Calculated properties

| Formula | Symmetry | System | Method | Remark | Result |
|---|---|---|---|---|---|
| In3Sr7O2 | P2/m, #10 | germanium replacing indium (Ge_{In}) (next to 2 In and 10 Sr), substituted fraction x = 1/6 | DFT-HSE06 | - | average DOS within approximately ±0.4 eV of the Fermi level 0.244 states/eV per atom |
| RhLa2Si3 | P6/mmm, #191 | germanium replacing silicon (Ge_{Si}), substituted fraction x = 1/12 | DFT-PBEsol | - | substitution energy 0.09 eV |
| Nb3Ru | - | (010) film, about 9 Å thick ({110} on the underlying cubic axes), with V for the outermost Nb | DFT-PBEsol | - | mean nearest-neighbour distance 2.537 angstrom; geometric thickness (center to center of the outermost atoms) 6.341 angstrom; d_NN between a substituted site and the rest of the film 2.460 angstrom |
| AgCuCdSiTe4 | I-4 | Bi substituting for Si, 1 in 5 | DFT-PBEsol | doubtful: the moment doesn't fit the electron count, so bands are partly filled on this k-mesh | total spin magnetic moment of the cell 0.625 Bohr magnetons; maximum local spin moment 0.046 Bohr magnetons |
| ScVP2O8 | C2/m | - | evGW0@r²SCAN | - | calculated electronic band gap 3.97 eV |
| AgMo7 | P4/mmm, #123 | neutral silver vacancy (V_{Ag}), cell size N_atoms = 32 | DFT-HSE06 | - | average DOS within approximately ±0.4 eV of the Fermi level 0.664 states/eV per atom |
| ZnBa | Pm-3m, #221 | - | vdW-DF3-opt1 | - | average DOS within approximately ±0.2 eV of the Fermi level 0.776 states/eV per atom; mean carrier speed at the Fermi energy 6.049 10⁵ m/s |
| Ga2Zn2Ca2Ba | R-3m, #166 | - | PET-MAD-S 1.6 (machine-learned potential) | without LO-TO splitting | top zone-centre optical mode 200 cm⁻¹ |
| Al8Rh2NiCoIr2 | Imm2, #44 | - | HSE12s | - | average DOS within approximately ±0.4 eV of the Fermi level 0.298 states/eV per atom; mixing energy relative to IrCoRhAl4 and IrNiRhAl4 in the Amm2 structure -1.093 meV atom⁻¹ |
| VRbN2 | Fd-3m, #227 | carbon replacing nitrogen (C_{N}), substituted fraction x = 1/16 | AM05 | doubtful: it includes the strain energy of another functional's geometry | substitution energy 3.31 eV |
| Fe2PbP4O14 | P-1, #2 | neutral lead-on-iron antisite (Pb_{Fe}) (site 2 of 2), 42 atoms per supercell, pure elements as reference | DFT-r2SCAN | not the ground state | defect formation enthalpy ΔH_f 3.00 eV |
| CuSc4YS8 | R3m, #160 | neutral scandium vacancy (V_{Sc}) (6-fold site), cell size N_atoms = 28 | DFT-HSE06 | - | calculated largest gap near E_F 2.039 eV; calculated HOMO-LUMO gap 0.000 eV |
| pyrite-type SiN2 | - | molybdenum replacing silicon (Mo_{Si}), substituted fraction x = 1/16 | DFT (LDA) | doubtful: it includes the strain energy of another functional's geometry | substitution energy 5.68 eV |
| RhPd3As8 | R-3 | (0001) surface, 6.9 Å film | DFT-r2SCAN | doubtful: the cells may differ in a second way, such as a distortion that only some of them made, so their differences needn't come from the stated change | average DOS within approximately ±0.2 eV of the Fermi level 0.465 states/eV per atom |
| Pd4Fe(1 1 0) | I4/m, #87 | 8.6 Å thick film | MACE-MPA-0 (machine-learned potential) | - | surface formation energy 1.72 J/m² |
| Ni4TeSSe6 | Cm, #8 | - | DFT (LDA) | - | average DOS within approximately ±0.4 eV of the Fermi level 0.503 states/eV per atom |